Q: What does r2SCAN give for B27-titanium monoboride?
A: The bulk elastic modulus is 215 GPa.

Q: What does HISS give for AgCuAl2Te4 in I-42m?
A: The bulk elastic modulus is 53 GPa.

Q: What does HSE06 give for Bi1 La4 O4 Sb1 in No. 65?
A: The bulk elastic modulus is 66 GPa.

Q: What does r2SCAN give for GaPO4 in C2221?
A: The bulk elastic modulus is 17 GPa.

Task: estimate the HSE06 result for As1 Bi1 Rh2 Ti2 in No. 115.
Answer: bulk elastic modulus 160 GPa

Task: estimate the WC result for TaIrSi in F-43m.
Answer: bulk elastic modulus 226 GPa

Q: What does PBEsol give for Al6 Pb5 in No. 167?
A: The bulk elastic modulus is 42 GPa.

Task: estimate the HSE06 result for TiNbMoCo in F-43m.
Answer: bulk elastic modulus 179 GPa

Q: What does r²SCAN+D3(BJ) give for As1 F1 Se5 in No. 1?
A: The bulk elastic modulus is 13 GPa.

Q: What does PBEsol give for magnesium antimonate (MgSb2O6) in No. 12?
A: The bulk elastic modulus is 103 GPa.

Task: estimate the PBEsol result for Ga2 Mg1 Ti1 in No. 123.
Answer: bulk elastic modulus 93 GPa

Q: What does PET-OMat-S (machine-learned potential) give for In2Ga5P3Bi4 in R3m?
A: The bulk elastic modulus is 43 GPa.

Q: What does PET-OMAD-S (machine-learned potential) give for ordered Sn1.5Ge1.5Pb in No. 160?
A: The bulk elastic modulus is 42 GPa.

Q: What does PBEsol give for C1 N3 Nb3 Ta1 in No. 99?
A: The bulk elastic modulus is 330 GPa.

Task: estimate the PET-MAD-S 1.6 (machine-learned potential) result for Se3 Sn1 Te1 Zn2 in No. 8.
Answer: bulk elastic modulus 40 GPa

Q: What does PET-OMAD-S (machine-learned potential) give for Al5 As4 Ga3 Sb4 in No. 160?
A: The bulk elastic modulus is 56 GPa.